Computed values

Crystal, Symmetry, System, Functional, Remark, Result, measured
RuAl, P3m1, -, DFT-r2SCAN, -, "D(E) averaged from about 0.2 eV below to about 0.2 eV above EF 0.568 states/eV per atom; Fermi-surface average of vF 3.770 10⁵ m/s; ħω_p (directional average) 4.156 eV; ab-plane unscreened plasma frequency 4.553 eV; ħω_p,c 3.216 eV; ρ × λ (directional average) 13.14 10⁻¹⁶ Ω m²", -
L21 HfPd2Al, -, -, DFT (LDA), -, D(E) averaged from about 0.2 eV below to about 0.2 eV above EF 0.577 states/eV per atom; Fermi-surface average of vF 4.695 10⁵ m/s, -
RuZr3N4, I4/mmm, fixed HfZr3N4 cell, DFT-r2SCAN, -, D(E) averaged from about 0.2 eV below to about 0.2 eV above EF 0.467 states/eV per atom, -
Ti2AlN MAX phase, -, -, BLYP, -, D(E) averaged from about 0.2 eV below to about 0.2 eV above EF 0.501 states/eV per atom, -
WC-type hafnium monosulfide, -, -, DFT-r2SCAN, -, D(E) averaged from about 0.2 eV below to about 0.2 eV above EF 0.062 states/eV per atom, -
body-centered cubic sodium, -, -, DFT (LDA), -, D(E) averaged from about 0.2 eV below to about 0.2 eV above EF 0.432 states/eV per atom; Fermi-surface average of vF 10.96 10⁵ m/s; Voigt–Reuss–Hill shear modulus 3.03 GPa; Young's modulus E in the Hill approximation 8.19 GPa; elastic stiffness constant C11 10.20 GPa; elastic stiffness constant C12 8.77 GPa, "shear modulus 2.53 GPa (bcc, 298 K), Young's modulus 6.8 GPa (bcc, 298 K), C11 7 GPa (bcc, single crystal, 298 K), C12 6.33 GPa (single crystal, 298 K)"
D019 ZrNi3, -, -, DFT-PBE, -, D(E) averaged from about 0.2 eV below to about 0.2 eV above EF 0.264 states/eV per atom, -
LaAlSi, P-6m2, -, DFT-PBE, doubtful, D(E) averaged from about 0.2 eV below to about 0.2 eV above EF 0.255 states/eV per atom, -
α-ThSi2-type lanthanum disilicide, -, -, PW91, -, D(E) averaged from about 0.2 eV below to about 0.2 eV above EF 0.514 states/eV per atom, -
face-centered cubic titanium, -, -, DFT-PBE, -, D(E) averaged from about 0.2 eV below to about 0.2 eV above EF 1.725 states/eV per atom; Fermi-surface average of vF 3.364 10⁵ m/s, -
TaIrNiAl, P4mm, -, DFT (LDA), -, D(E) averaged from about 0.2 eV below to about 0.2 eV above EF 0.547 states/eV per atom; Fermi-surface average of vF 4.933 10⁵ m/s, -
HfWN, P3m1, -, PW91, -, D(E) averaged from about 0.2 eV below to about 0.2 eV above EF 0.315 states/eV per atom; Fermi-surface average of vF 6.168 10⁵ m/s, -
Ge2SiC, P-4m2, -, DFT-PBE, -, D(E) averaged from about 0.2 eV below to about 0.2 eV above EF 0.057 states/eV per atom, -
CsCl-type IrAl, -, P = 10 GPa, DFT-PBEsol, doubtful, D(E) averaged from about 0.2 eV below to about 0.2 eV above EF 0.237 states/eV per atom, -
LiGa3, Pm-3m, -, DFT-PBEsol, -, D(E) averaged from about 0.2 eV below to about 0.2 eV above EF 0.337 states/eV per atom; Fermi-surface average of vF 12.66 10⁵ m/s; Voigt–Reuss–Hill shear modulus 23.44 GPa; Young's modulus E in the Hill approximation 61.50 GPa; elastic stiffness constant C11 95.07 GPa; elastic stiffness constant C12 34.10 GPa, -
WNbCSi, P3m1, -, DFT-r2SCAN, -, "D(E) averaged from about 0.2 eV below to about 0.2 eV above EF 0.638 states/eV per atom; Fermi-surface average of vF 3.019 10⁵ m/s; ħω_p (directional average) 3.853 eV; ab-plane unscreened plasma frequency 3.742 eV; ħω_p,c 4.067 eV; ρ × λ (directional average) 12.13 10⁻¹⁶ Ω m²", -